First-principles data

At the DFT (PBEsol) level, trigonal Mn-Fe-Co-Ni compound Mn2FeCoNi2 (P3m1, No. 156) (+4.5% shear strain between [11-20] and [1-100]) shows a near-Fermi-level density of states (DOS, window half-width ≈ 0.2 eV) of 1.445 states/eV per atom, a spin polarization near E_F of -23.21 %, a largest on-site spin moment of 3.081 Bohr magnetons, a strain-induced change in total energy of 5.830 meV/atom and a shear stress τ of 3.706 GPa.
According to r2SCAN meta-GGA, Pb2Si3C2Ge3 (R3m) (on the lattice of Hf2Si3C2Ge3) has a near-Fermi-level density of states (DOS, window half-width ≈ 0.2 eV) of 0.209 states/eV per atom.